| Formula | Symmetry | Case | Theory | Surface formation energy [J/m²] |
|---|---|---|---|---|
| TbNi2Si2 | I4/mmm | (112) surface, no spin | DFT-r2SCAN | 1.8 |
| AgCd2InS4 | Cm | (31-3) surface | DFT-r2SCAN | 0.4 |